Computed values

According to DFT (PBEsol), CdAlSbTe (Cm) has a mean atomic volume of 31.4 Å³/atom. According to EAM (force field), Cu2AgNi (P4mm) has a mean atomic volume of 13.3 Å³/atom.